{"compound": "MgCdZn2O4", "space_group": "Pm", "method": "GGA-PBEsol", "shortest distance from Mg to its first shell of neighbours [Å]": 1.927, "longest distance from Mg to its first shell of neighbours [Å]": 1.998}
{"compound": "MgCdSn4O6", "space_group": "Pm", "method": "r2SCAN+D3(BJ)", "shortest distance from Mg to its first shell of neighbours [Å]": 1.937, "longest distance from Mg to its first shell of neighbours [Å]": 2.031}
{"compound": "BaMg2Si2O7", "space_group": "C2/c", "method": "r²SCAN", "shortest distance from Mg to its first shell of neighbours [Å]": 1.952, "longest distance from Mg to its first shell of neighbours [Å]": 2.202}
{"compound": "Mg2CdZnS4", "space_group": "Cm", "method": "r²SCAN", "shortest distance from Mg to its first shell of neighbours [Å]": 2.425, "longest distance from Mg to its first shell of neighbours [Å]": 2.455}